DFT results

| crystal | space group | system | theory | remark | result | lab value |
|---|---|---|---|---|---|---|
| ordered Si0.5Sn0.5 | R-3m | +2% biaxial strain in (11-20), no Poisson relaxation | DFT-PBE | doubtful: the gap is so narrow that the bands may be crossed or inverted | calculated lowest direct band-gap energy E_dir 0.285 eV | - |
| L21 Co2FeAl | - | - | vdW-DF-cx | - | magnetic moment per atom 1.24 μ_B/atom | saturation moment per atom = 1.23 μB (L2_1) |
| LuAgS2 | I41/amd | +1.6% biaxial strain in the (100) plane | DFT-PBEsol | - | V/N 20.6 Å3/atom | - |
| BaSrHf2O6 | Fm-3m | - | MACE-MPA-0 (machine-learned potential) | - | arithmetic mean of the Voigt and Reuss shear moduli 98.66 GPa; VRH Young's modulus 246.1 GPa; single-crystal elastic constant C11 316.9 GPa; single-crystal elastic constant C12 84.77 GPa; single-crystal elastic constant C44 88.49 GPa; Poisson's ratio (Voigt–Reuss–Hill average) 0.247 | - |